[GGA-PBEsol] Au₆AgIn₂Sb (Cm), neutral indium vacancy defect (10-fold site), 30 atoms per supercell, pure elements as reference: formation energy E_f = 1.33 eV
[r2SCAN+SOC] YPt2Cu (P4/mmm), neutral Pt vacancy, 32-atom cell, from the pure elements (remark: doubtful: it includes the strain energy of another functional's geometry): formation energy E_f = 2.01 eV
[MACE-MPA-0 (machine-learned potential)] LaAuOS (Cmme), neutral gold interstitial, 32 atoms per supercell, pure elements as reference: formation energy E_f = 2.59 eV
[HSE06 hybrid DFT] IrCo₃Si₂ (Pmc2₁), neutral silicon antisite on the cobalt site (next to 4 Co, 4 Ir and 5 Si), 24 atoms per supercell, pure elements as reference (remark: doubtful: it includes the strain energy of another functional's geometry): formation energy E_f = 0.41 eV
[r2SCAN+SOC] PtCu₆ (R3̄m), neutral platinum antisite on the copper site (site 2 of 3), 28-site supercell, μ_Cu at the Cu-rich limit (remark: doubtful: it includes the strain energy of another functional's geometry): formation energy E_f = 0.33 eV
[r2SCAN+SOC] MgZr₂Mo (P4/mmm), neutral magnesium vacancy defect, 32 atoms per supercell, pure elements as reference (remark: doubtful: it includes the strain energy of another functional's geometry): formation energy E_f = 1.66 eV
[HSE06 hybrid DFT] YTlP2Se6 (P21), neutral Se vacancy (site 2 of 6), 40-atom cell, from the pure elements (remark: doubtful: it includes the strain energy of another functional's geometry): formation energy E_f = 0.76 eV
[PET-MAD-S 1.6 (machine-learned potential)] Hf₂Zr₂NbS₁₀ (P3̄m1), neutral sulfur vacancy defect (site 3 of 5), 45 atoms per supercell, pure elements as reference (remark: doubtful: it includes the strain energy of another functional's geometry): formation energy E_f = 3.95 eV
[DFT-LDA] TiIrAl₃ (Pm3̄m), neutral iridium vacancy defect, 30 atoms per supercell, pure elements as reference (remark: doubtful: it includes the strain energy of another functional's geometry): formation energy E_f = 3.63 eV
[HSE06 hybrid DFT] Ca2TiVO6 (C2/m), neutral Ca vacancy, 40-atom cell, from the pure elements (remark: doubtful: it includes the strain energy of another functional's geometry): formation energy E_f = 6.28 eV
[HSE06 hybrid DFT] Ti₂S₃ (P3̄1c), neutral titanium vacancy defect (site 1 of 3), 40-site supercell, μ_Ti at the Ti-rich limit (remark: doubtful: it includes the strain energy of another functional's geometry): formation energy E_f = 3.35 eV
[GGA-PBEsol] VMo₅Ge₂ (P4̄m2), neutral vanadium antisite on the molybdenum site (next to 4 Ge, 8 Mo and 2 V), 32 atoms per supercell, pure elements as reference: formation energy E_f = -0.50 eV
[GGA-PBEsol] Ca₂Rh₄InGa₃ (P4̄m2), neutral indium antisite on the rhodium site (site 1 of 3), 30 atoms per supercell, pure elements as reference: formation energy E_f = 1.47 eV
[r2SCAN+D3(BJ)] SnGe2C (P-6m2), neutral C interstitial, 32-atom cell, from the pure elements (remark: doubtful: it includes the strain energy of another functional's geometry): formation energy E_f = 3.33 eV
[HSE06 hybrid DFT] ordered PbS₀.₇₅Se₀.₂₅ (P2/m), neutral selenium antisite on the sulfur site (site 2 of 3), 32 atoms per supercell, pure elements as reference (remark: doubtful: it includes the strain energy of another functional's geometry): formation energy E_f = -0.10 eV
[HSE06 hybrid DFT] ordered Ga₀.₂₅Al₀.₇₅N (I4̄2m), neutral aluminum vacancy defect (site 1 of 2), 40 atoms per supercell, pure elements as reference (remark: doubtful: it includes the strain energy of another functional's geometry): formation energy E_f = 9.75 eV
[AM05] Au4GeSb3 (Pm-3m), neutral Ge-on-Au antisite (next to 6 Sb), 32-atom cell, from the pure elements (remark: doubtful: it includes the strain energy of another functional's geometry): formation energy E_f = 0.17 eV
[MACE-MPA-0 (machine-learned potential)] CrRh2Se4 (P-1), neutral Rh vacancy, 28-atom cell, from the pure elements: formation energy E_f = 0.51 eV
[r2SCAN meta-GGA] Zr₃PdNiCuAl₃ (P6̄), neutral aluminum vacancy defect, 27 atoms per supercell, pure elements as reference: formation energy E_f = 3.17 eV
[HSE06 hybrid DFT] CuGe2P3 (Cc), neutral P vacancy (site 1 of 3), 36-atom cell, from the pure elements (remark: doubtful: it includes the strain energy of another functional's geometry): formation energy E_f = 1.49 eV
[GGA-PBEsol] Rb₂KAg₃Sb₂ (R3̄m), neutral potassium antisite on the rubidium site, 32 atoms per supercell, pure elements as reference: formation energy E_f = -0.07 eV
[OFR2] InSnBi (P3m1), neutral tin vacancy defect, 27 atoms per supercell, pure elements as reference (remark: doubtful: it includes the strain energy of another functional's geometry): formation energy E_f = 0.04 eV
[BEEF-vdW] VNiGa (I4mm), neutral vanadium antisite on the nickel site, 27 atoms per supercell, pure elements as reference (remark: doubtful: it includes the strain energy of another functional's geometry): formation energy E_f = 1.16 eV
[DFT-LDA] Au₇Ag₂In₂ (C2/m), neutral gold vacancy defect (11-fold site), 33 atoms per supercell, pure elements as reference (remark: doubtful: it includes the strain energy of another functional's geometry): formation energy E_f = 1.40 eV